formula & space group & system & method & remark & substitution energy E$_{sub}$ [eV] \\
\hline
ordered Ge$_{0.0625}$Si$_{0.9375}$ & Amm2 & boron at the silicon position (BSi) (site 4 of 8), 1 in 30 & WC & doubtful: it includes the strain energy of another functional's geometry & 0.74 \\
Ga3AlPAs3 & P1 & Zn substituting for Al, 1 in 4 & LDA & doubtful: it includes the strain energy of another functional's geometry & 1.14 \\
HfPtSi2 & Pmn21 & As substituting for Si (next to 3 Hf, 4 Pt and 3 Si), 1 in 16 & rev-vdW-DF2 & doubtful: it includes the strain energy of another functional's geometry & 0.78 \\
zinc-blende GaP & F-43m & Ge substituting for P, 1 in 16 & PBEsol+D3(BJ) & doubtful: it includes the strain energy of another functional's geometry & 1.53 \\